amorphous oxide with a metal composition of In:Ga:Zn = 3:1:2, Zn atom (bonded to 4 O at 1.92 to 2.02 Å), quenched, defect-free, sample ID 1; r2SCAN with semicore states (remark: such values missed their lab check; a learned potential made the glass; the sign means little, as η is near 1); ⁶⁷Zn quadrupole coupling C_Q (eQV_zz/h) -11.8 MHz
surface-hydroxylated m-HfO$_{2}$(-111) (2.3 OH_t and 2.3 OH_br per nm²), Hf atom (in HfI3; bonded to 3 I, and to 3 O of the surface) of the adsorbed product of the step O-H* + HfI4 → O-HfI3* + HI, 0.76 nm⁻² coverage; r2SCAN on r2SCAN+rVV10 geometries (remark: the product may have lower forms); net Bader charge of the hafnium atom in the ground state 2.37 e; Bader charge of Hf with the core hole (hole charge included) 2.31 e; ΔN$_{Bader}$ of the adsorbate (core-hole state minus ground state, overestimates charge transfer) 0.46
gaseous SeMe(NEtMe); PBE0-D3(BJ); d(Se-C), centre to ligand 1.951 angstrom; d(Se-N), centre to ligand 1.843 angstrom; IAO atomic charge at the Se center 0.29 e; QTAIM charge on the central Se 0.45 e
Pca2_1 HfO$_{2}$ (100) slab in vacuum (6 cation layers), polar axis c, 1×2 cell, bare, doped with 2 Y for Hf and 1 O vacancy per 51 Å² cell, dopants in the middle layers; one-shot HSE06 on r2SCAN+rVV10 orbitals and geometries (remark: not checked against measurements; the doped film is only metastable; the k-mesh can miss a band edge); surface ionization potential on the side where the vacuum level lies higher 8.45 eV; ionisation energy on the lower-vacuum-level side 8.02 eV; electron affinity E$_{ea}$ of the termination with the higher vacuum energy 3.37 eV; electron affinity χ at the face with the lower vacuum level 2.94 eV; calculated bandgap energy (counting any surface states) 5.08 eV
Pb2ZrTiO6 (space group R3m), Ru on Ti's site; DD-RSH-CAM (remark: a charge may not be stable); highest thermodynamically stable charge state 3 e
gas-phase reaction NbHCl4 → NbCl3 + HCl; transition-state theory on PBE0-D3(BJ)//ωB97M-V (remark: not checked against measurements; the products need a change of spin); log10 of the HPL rate constant k∞ in s⁻¹ at 200 °C -4.9; log10 of the HPL rate constant k∞ in s⁻¹ at 300 °C -1.6; log10 of the HPL rate constant k∞ in s⁻¹ at 400 °C 0.8
thermal ALD of Ni2Si on Ni-terminated δ-Ni2Si(100) (axes b < a < c) from Ni(EtCp)2, then SiH3Cl, doses: 10 Pa for 2 s then 100 Pa for 10 s, with 5 s purges; a mean-field microkinetic model on optB88-vdW//rev-vdW-DF2 (worse than guessing on published processes) (remark: this model missed its lab check; growth from the precursor alone may be false; the model has no sink for the precursor's carbon, so any that stays limits growth; some by-products' volatility is assumed; saturation is unsure, as dense layers rebuild the surface; no growth of Ni2Si, with solid C favoured; that may be false, as this functional puts deposition too far uphill); net Ni gain per ALD cycle at a substrate temperature of 100 °C 0.00 atoms/nm²; net Si gain per ALD cycle at a substrate temperature of 100 °C 0.00 atoms/nm²
OH-terminated α-cristobalite SiO$_{2}$(101) bearing 4.9 single Si–OH groups per square nanometer, surface O atom (bonded to Si, and to Mo of the adsorbate; 0.4 Å below the adsorbate-free surface's top heavy atom) beside the adsorbed product of the step O-MoCl4* + HCOOH → O-MoCl3(O2CH)* + HCl (earlier: MoCl5 binds at O-H and loses Cl as HCl), 0.61 nm⁻² coverage; r2SCAN ΔSCF on r2SCAN+rVV10 geometries (remark: its lab check passed, but had no case like this; the product may have lower forms); binding energy E$_{b}$ of the oxygen 1s level with respect to the vacuum level of the surface without adsorbates (calibrated to one measured line) 538.58 eV; O 1s BE shift from the substrate signal 0.61 eV; initial-state component of the O 1s binding energy shift with respect to the substrate line 1.92 eV; O 1s XPS shift due to final-state effects, measured from the substrate's own peak -1.31 eV